Computed values

[HSE06] interstitial Ga near the interface of amorphous Al2O3 on amorphous InGaZn4O7, 4.7 Å into the amorphous Al2O3 from interface 1, bonded to 5 O at charge +3, bonded to 1 Al + 2 O at charge +1 (remark: one site in one model; shallow levels aren't counted): stable charge across the gap of amorphous InGaZn4O7 = 3 e